Simulation summary

[HSE06 ΔSCF on r2SCAN+rVV10 geometries] α-cristobalite SiO2(101) slab with single (Q3) silanols at a coverage of 4.9 nm⁻², Hf atom (in Cl3H2HfO3Zr; bonded to 2 O and 3 Cl) of the adsorbed product of the step Zr-O-H* + HfCl4 → Zr-O-HfCl3* + HCl (earlier: ZrCl4 binds at O-H and loses Cl as HCl, then H2O replaces the grafted group's Cl with OH, releasing HCl (three times)), surface concentration Γ = 0.61 nm⁻² (remark: its lab check passed, but had no case like this; its calibration, in a metal, may not carry over; the product may have lower forms; less sure for a transition metal in a compound): Hf 4f7/2 XPS binding energy referred to the vacuum level of the surface before adsorption and calibrated to a single measured peak = 23.02 eV
[PBEsol ΔSCF on r2SCAN+rVV10 geometries] hydroxylated (-111) surface of monoclinic HfO2 with 2.3 terminal and 2.3 bridging OH groups per nm², surface Hf atom (bonded to 6 O, and to Cl of the adsorbate; 1.8 Å below the adsorbate-free surface's top heavy atom; one of 2 alike) beside intact adsorbed Si(nPr)Cl3, surface concentration Γ = 0.76 nm⁻² (remark: its lab check passed, but had no case like this; its calibration, in a metal, may not carry over; at best metastable, as a reacted form is lower; less sure for a transition metal in a compound): Hf 4f7/2 XPS binding energy referred to the vacuum level of the surface before adsorption and calibrated to a single measured peak = 21.02 eV